formula & space group & case & functional & result \\
\hline
Nb2Mn3Al & P4/mmm & on the lattice of V2Mn3Al & r2SCAN-L & net magnetic moment μ 0.35 μB/atom \\
KNbO3 & Pm-3m & - & HSE12 & calculated band gap 3.23 eV \\
Mn4CdGaC2 & P-6m2 & on the lattice of Mn4ZnGaC2 & SCAN & net magnetic moment μ 1.22 μB/atom \\
K1 O6 Os1 W1 & P312 & - & SCAN & enthalpy of formation -1.75 eV/atom \\